Formula & Space group & Method & B$_{0}$ [GPa] \\
\hline
double perovskite caesium silver indium bromide & #225 & DFT-PBEsol & 29 \\